Computed values

## Si(100)-(2×1) saturated with coadsorbed NH2 and H (one of each per dimer, NH2 in a same-side arrangement along the row), etch step (*Si)2(*SiH)Si(NH2) + HF(g) → (*Si)2(*SiH)SiF + NH3(g) (HF replacing NH2), 1.18 nm² cell
HSE06-D3(BJ)//r2SCAN+rVV10 results
remark: not checked against measurements
ΔE_ads prior to reaction (< 0 when bound): -0.74 eV
E(separated products) − E(separated reactants): -0.74 eV
relative energy of the adsorbed product state (separated reactants = 0): -1.08 eV
E_des of the gaseous product: 0.34 eV

## α-cristobalite SiO2(101) terminated by 4.9 non-geminal single silanol groups per nm², reaction O-H* + SiHCl3 → O-SiHCl2* + HCl (first ligand exchange), 1.63 nm² cell
ωB97M-V//r2SCAN+rVV10 results
remark: not checked against measurements
adsorption energy of the reactant before it reacts (negative values mean binding): -0.46 eV
energy of reaction between isolated reactants and isolated products: -0.44 eV
energy change from separated reactants to products still adsorbed on the surface: -0.78 eV
desorption energy of the volatile product: 0.35 eV